DFT results

Formula & Space group & System & Theory & Remark & Surface energy γ [J m-2] \\
\hline
LiCu3Ru2O6 & C2/m & (110) surface & DFT (r2SCAN) & may be polar & 1.12 \\
ordered Sn$_{0.5}$Ge$_{0.5}$O$_2$ & Cmmm & (010) surface & DFT (r2SCAN) & - & 1.32 \\
TeS$_4$O$_{14}$ & P2$_1$/c & (10$\bar{2}$) surface & r2SCAN+rVV10 & - & 0.26 \\
A15 Ta$_3$Sb & - & (210) surface & r2SCAN+rVV10 & - & 2.58 \\
TaVCo & Amm2 & (211) surface & DFT (r2SCAN) & - & 3.08 \\
MgZr$_2$Cu & P4mm & (001) surface & DFT (r2SCAN) & - & 1.14 \\
Mg4TiN4 & P-1 & (010) surface & DFT (r2SCAN) & - & 1.62 \\
La2Ni4SnSb3 & P-4m2 & (201) surface, no spin & DFT (r2SCAN) & - & 1.04 \\
CaZnPb & P6$_3$/mmc & (0001) surface & DFT (r2SCAN) & perhaps lowered by a distortion & 0.70 \\
EuSbO$_4$ & P2$_1$/c & (210) surface & r2SCAN+rVV10 & - & 1.43 \\
La$_2$CuS$_4$ & P2$_1$/c & (11$\bar{2}$) surface & DFT (r2SCAN) & - & 0.66 \\
LaAuO3 & Pbcm & (111) surface & DFT (r2SCAN) & - & 0.93 \\
Rb$_2$Ti$_2$O$_5$ & C2/m & (001) surface & DFT (r2SCAN) & - & 0.34 \\
δ-NiIn & Pm$\bar{3}$m & (110) surface, spin polarization neglected & DFT (r2SCAN) & - & 1.02 \\
Y$_2$RhZn & P2$_1$/m & (100) surface & DFT (r2SCAN) & - & 0.96 \\
PbTe$_2$ & I4/mcm & (213) surface & r2SCAN+rVV10 & - & 0.39 \\